PBEsol run on Nb2S5 (C2/m) finished: DOS within ~0.4 eV of E_F = 0.327 states/eV per atom
WC run on Pu2InGe (P4/mmm) (remark: not the ground state) finished: DOS within ~0.4 eV of E_F = 2.301 states/eV per atom, maximum spin magnetic moment on a single atom = 4.911 μB